Computed values

RhTlK2Br6 (R-3) by r²SCAN+rVV10 → electron effective mass 0.60 m0
ZnGa4As4S (R3m) by r2SCAN → electron effective mass 0.08 m0